First-principles data

BiB2O4F (P32), Be-for-B substitution, Wyckoff position 3a at (0.02, 0.4, 0.45), chemical potentials most favourable to the defect / r2SCAN with HSE06 band edges (remark: further charges may be stable) / defect formation energy at the valence band maximum (q = 0): 1.52 eV / defect formation energy at the valence band maximum (q = -1): 2.77 eV
NiP2O6(110) slab (C2/c), outermost layer a half-occupied layer of Ni, subsurface Ni and O / r2SCAN+U / outward relaxation of surface Ni atoms relative to the slab center: -0.92 angstrom
SrIn2S4 (Fddd), In vacancy, site 32h at 0.09 0 0.95 / r2SCAN+rVV10 with HSE06 band edges (remark: further charges may be stable) / (-1/-2) charge transition level above the VBM: 2.04 eV / (-1/-2) charge transition level below the CBM: 1.17 eV / (-2/-3) charge transition level above the VBM: 2.12 eV / (-2/-3) charge transition level below the CBM: 1.10 eV
SiS2 (P21/c), Al-for-Si substitution / DD-RSH-CAM (remark: further charges may be stable) / (0/-1) charge transition level above the VBM: 1.18 eV / (0/-1) charge transition level below the CBM: 3.77 eV
monoclinic ZrO2 (P21/c), N–Al complex (N(O)–Al(Zr)) / HSE06 / pair binding energy (Al(Zr)^{-1} + N(O)^{+4} → (Al(Zr)-N(O))^{+3}, positive if bound): 2.92 eV / pair binding energy (Al(Zr)^{-1} + N(O)^{-1} → (Al(Zr)-N(O))^{-2}, positive if bound): -0.31 eV
Cu2HfSe3 (C2/m), interstitial H atom / r2SCAN with HSE06 band edges / (+1/-1) charge transition level above the VBM: 0.82 eV / (+1/-1) charge transition level below the CBM: 0.45 eV
HfMo2O8 (P-31c), self-trapped hole / r2SCAN+rVV10 / self-trapping energy EST: 0.95 eV / level position above the VBM: 2.38 eV / lattice distortion energy: 1.43 eV
Li3NbO4 (P2/c), interstitial H atom, at the chemical potential limit most favorable to the defect / r2SCAN with HSE06 band edges (remark: further charges may be stable) / defect formation energy at the valence band maximum (q = +1): -2.19 eV / defect formation energy at the valence band maximum (q = 0): 2.45 eV / defect formation energy at the valence band maximum (q = -1): 6.99 eV
alpha-FeP4(131) slab, outermost layer 7 P, subsurface 5 P / r²SCAN / surface energy γ: 1.17 J/m²
BaZnSnS4 (Fdd2), Al-for-Sn substitution, on the 16b lattice site at 0.07, 0.38, 0.29 / r2SCAN+rVV10 with HSE06 band edges (remark: further charges may be stable) / (+1/-1) charge transition level above the VBM: 0.73 eV / (+1/-1) charge transition level below the CBM: 2.69 eV
Nb2O2(SO4)3 (Pna21), Cl-for-O substitution, crystallographic site 4a located at 0.12, 0.65, 0.23 / r2SCAN with HSE06 band edges (remark: further charges may be stable) / emission FWHM at 300 K for hole capture in charge state 0: 0.69 eV
HgCdTe2 (Pmn21), Te vacancy, site 2a at 0 0.08 0.37 / DD-RSH-CAM (remark: further charges may be stable) / (+2/0) charge transition level above the VBM: 0.51 eV / (+2/0) charge transition level below the CBM: 0.48 eV
rhodonite (MnSiO3) (P-1) / r2SCAN+U / shortest Si–O bond length: 1.60 angstrom / shortest Mn–O bond length: 2.01 angstrom
Ag2CdGeTeSe3(110) slab (Cm), outermost layer a half-occupied layer of Se, subsurface Cd, from the bulk band edges / HSE06 / ionization potential: 5.65 eV
ErCo2B2(101) slab (I4/mmm), outermost layer a half-occupied layer of Er, subsurface Co / r²SCAN / surface energy γ: 3.01 J/m²
MgPd2PtO6 (Cmmm), Mg vacancy defect, reservoirs: phases into which the host would decompose / r2SCAN with HSE06 band edges / defect formation energy at the valence band maximum (q = 0): 2.50 eV / defect formation energy at the valence band maximum (q = -1): 2.52 eV / defect formation energy at the valence band maximum (q = -2): 2.56 eV
GeSe2 (Ibam), neutral Se vacancy defect, in the selenium-rich limit / r2SCAN+rVV10 / formation energy of the unrelaxed defect: 2.50 eV / net moment change: 0.0 μ_B
TaPtAl(100) slab (F-43m), outermost layer TaAl, subsurface Pt / r²SCAN / E_vac − EF: 4.16 eV
MgZnSe2 (P-4m2), Zn on Se's site / DD-RSH-CAM (remark: further charges may be stable) / (0/-1) charge transition level above the VBM: 3.44 eV / (0/-1) charge transition level below the CBM: 0.29 eV
BaZnGeSe4(010) slab (Ama2), outermost layer Se, subsurface GeSe2 (out of ZnGeSe2), Zn (out of ZnGeSe2), Se and 2 Ba, from the bulk band edges / r2SCAN+rVV10 / CBM depth below vacuum: 5.68 eV
orthorhombic CsPbBr3(100) slab, outermost layer Br, subsurface Cs, from the bulk band edges / r2SCAN+rVV10 / CBM depth below vacuum: 3.10 eV
BaC8(001) slab (Fddd), outermost layer a half-occupied layer of Ba, subsurface 8 C / r²SCAN / surface energy γ: 0.52 J/m²
Ca2MgPt2(011) slab (Immm), outermost layer Ca, subsurface Pt / r²SCAN / outward relaxation of surface Ca atoms relative to the slab center: 0.10 angstrom
InGaZnO4 (P2/m), Si on Ga's site next to a vacancy of In, an ordered alloy / r²SCAN (remark: Si_Ga–v_In(0) can rearrange into a lower defect; Si_Ga–v_In can rearrange into a lower defect) / metastable (0/-1) charge transition level above the VBM: 0.19 eV